DFT results

With DFT (r2SCAN), we obtain for an additional rubidium atom in the amorphous Al₂O₃ matrix (q = +1, mean over supercells) (remark: a learned potential made the glass) a QTAIM charge of Rb at the transition state of migration of 0.78 e, a net spin moment at the migration saddle point of 0 Bohr magnetons, a nearest-neighbor distance of Rb at the transition state of migration of 2.40 angstrom and a deformation energy of the glass at the diffusion transition state of 4.17 eV.
Calculations on fcc Cu(110) roughened by a half-monolayer strip of its own atoms between two straight steps (steps about 14.3 Å apart, 72 Å² surface cell) with DFT (r2SCAN) (remark: not checked against measurements) yield a share of surface-reflected electrons that conserve k∥ of 0.39 and an interband reflection probability of electrons of 0.00.